compound, space group, case, method, remark, surface energy σ [J/m^2]
(10-11) BaInSnH surface, P3m1, -, r2SCAN+rVV10, may be polar, 0.82
(112) ThPtGe3 surface, I4mm, -, r2SCAN+rVV10, -, 0.89
inverse perovskite Ba3PbO, Pm-3m, "(110) surface, another cut", DFT (r2SCAN), -, 0.83
(021) Nb3Os2CuSn3 surface, Cc, -, DFT (r2SCAN), may be polar, 2.06